DFT results

According to r²SCAN + a wind-force scattering model, the migration of a substitutional Zn impurity atom into a neighboring V_Ru in hexagonal Ru in P6₃/mmc, no. 194 (2.64 Å jump with fractional vector 0.33, 0.67, 0.5) (remark: this method missed its lab check; its sign is often wrong in transition metals) has a wind effective valence times resistivity, K, with the current parallel to the atomic jump (negative sign for a wind force along the electron flow) of 46 μΩ·cm, a product of resistivity and wind effective charge number, K, current along the c axis (negative if the atom is pushed with the electrons) of 52 μΩ·cm and a K (Z_wind × ρ, electron wind), j ⊥ c, negative in the direction of electron flow of 34 μΩ·cm.